Calculated properties

compound & space group & method & enthalpy of formation [eV atom⁻¹] \\
\hline
tetragonal NbRuPt$_2$ & #123 & r2SCAN meta-GGA & -0.6 \\
monoclinic Pd$_3$Ag$_8$ & #12 & r2SCAN meta-GGA & -0.1 \\
monoclinic Mg$_5$Ga$_4$ & #12 & r2SCAN meta-GGA & -0.1 \\
tetragonal LaNi$_2$SbAs & #129 & r2SCAN meta-GGA & -0.9 \\
Au3GeP7 & P21/m & r2SCAN meta-GGA & -0.1 \\
hexagonal Zr$_5$CuSn$_3$ & #193 & r2SCAN meta-GGA & -0.6 \\
rhombohedral Sc$_3$Ni$_2$Al$_7$ & #166 & r2SCAN meta-GGA & -0.6 \\
TlY(SO4)2 & C2/m & r2SCAN meta-GGA & -2.0 \\
hexagonal ordered Zr$_3$Ga$_{0.5}$Al$_{0.5}$ & #187 & r2SCAN meta-GGA & -0.3 \\
tetragonal MnPd$_6$Ag & #123 & r2SCAN meta-GGA & -0.2 \\
tetragonal Cs$_2$ZnPdCl$_6$ & #139 & r2SCAN+rVV10 & -1.6 \\
monoclinic CaAuO$_2$ & #12 & r2SCAN meta-GGA & -1.7 \\